Computed values

| Compound | Space group | System | Method | Remark | Result |
|---|---|---|---|---|---|
| silicon (Si) | - | substitutional Ag atom, charge -1, spin 1, about C3v symmetry, nucleus: Si with 4 Si at 2.32 to 2.36 Å, 3.82 Å from the atom with the most spin, mean of 3 alike | PBEsol on HSE06 geometries | the ground state is unsure | Voronoi atomic spin population ρ 0.017 electrons |
| monoclinic hafnium oxide | P2_1/c | C substituting for O next to Si substituting for Hf, charge +1, spin 1/2, on the O site with 4 Hf at a mean 2.20 Å, about C1 symmetry, nucleus: Si with 3 O at 1.64 to 1.67 Å and 1 C at 1.85 Å, part of the defect, 1.85 Å from the atom with the most spin | DFT-HSE06 | this charge is never the stable one | Voronoi atomic spin population ρ 0.024 electrons; l = 0 projected spin population in the atom's PAW sphere -0.004 electrons; p contribution to the site's PAW-sphere spin magnetisation 0.001 electrons; d contribution to the site's PAW-sphere spin magnetisation 0.009 electrons |
| 4H-silicon carbide | - | B substituting for Si next to an O interstitial defect, 4H polytype, charge 0, spin 1/2, on the hexagonal site of Si, about C1 symmetry, nucleus: Si with 4 C at 1.87 to 1.89 Å, 4.52 Å from the atom with the most spin | PBEsol on HSE06 geometries | - | Voronoi atomic spin population ρ 0.010 electrons |
| α-quartz silica | P3_221 | B substituting for Si, charge 0, spin 1/2, about C1 symmetry, nucleus: Si with 4 O at 1.61 to 1.62 Å, 4.18 Å from the atom with the most spin | DFT-HSE06 | - | Voronoi atomic spin population ρ 0.000 electrons |